DFT results

amorphous HfO<sub>2</sub> with 6.7×10¹⁴ OH/cm², reaction O-H* + Hf(NMe2)4 → O-Hf(NMe2)3* + HNMe2 (Hf(NMe2)4 = tetrakis(dimethylamido)hafnium) at a full inhibitor layer of benzoic acid (bound by PhCOOH + OH* → C7H5O2* + H2O; 5.0 per nm²), less one molecule per cell,, 1.19 nm² cell, gas at 10 Pa
functional: transition-state theory on rev-vdW-DF2//r²SCAN+rVV10
remark: not checked against measurements; a higher saddle may lie on the way; a surface atom is drawn up, over an unknown barrier; an unconfirmed saddle; one patch of a glass that a learned potential made; the inhibitors move aside, over an unknown barrier; with estimated vibrations
base-10 logarithm of the unimolecular rate constant from the adsorbed state in s⁻¹ at 250 °C: -17.7